Simulation summary

formula  symmetry  method  highest polar LO phonon frequency [1/cm]
CaUP2O8  #62  r2SCAN+U and HSE06  1170